Simulation summary

Within PBEsol, the (001) face of copper zinc germanide Cu6Zn5Ge [No. 10] (12.7 Å thin film) is found to have a DOS within ~0.2 eV of E_F of 0.295 states/eV per atom. A 2D form of palladium zirconium molybdenum selenide PdZrMoSe6 [No. 8] (2-layer slab) was studied in rVV10, where its DOS within ~0.2 eV of E_F equals 0.307 states/eV per atom.